First-principles data

r2SCAN+rVV10 predicts that Y3Pt2Ni (P4/mmm) has an average volume per atom of 20.3 Å^3/atom.

HSE06 predicts that WSeO6 (P312, #149) (remark: doubtful: it includes the strain energy of another functional's geometry) has an alloy formation enthalpy from the P6322 parent compounds SeO3 and WO3 of -44.05 meV per atom.

r²SCAN predicts that the RbSb(001) surface (P212121, #19) (6.4 Å film) has an E_vac − E_CBM of 1.20 eV.

MACE-MPA-0+D3(BJ) (machine-learned potential) predicts that Mg2Zn3S4O (C2) has a transverse acoustic velocity v_T in polycrystalline form of 2.690 km/s and a Θ_D (elastic) of 340.6 K.

r2SCAN+SOC predicts that the (110) surface of GaSnBi (I4mm) (12.2 Å film) (remark: doubtful) has a DOS within ~0.2 eV of E_F of 0.465 states/eV per atom.

HSE06 gives an In-for-Al substitution (In_Al) in AlAgYLa (P4mm, #99) (1 in 8) a DOS within ~0.4 eV of E_F of 0.557 states/eV per atom.

optB88-vdW gives a freestanding sheet of Nb2Se3 (P3m1, #156) (3 layers) (remark: doubtful) a work function Φ of 5.39 eV.

PET-OMat-S (machine-learned potential) predicts that Ni2Sr2As2N (C2/m, #12) has a bulk modulus K of 60 GPa.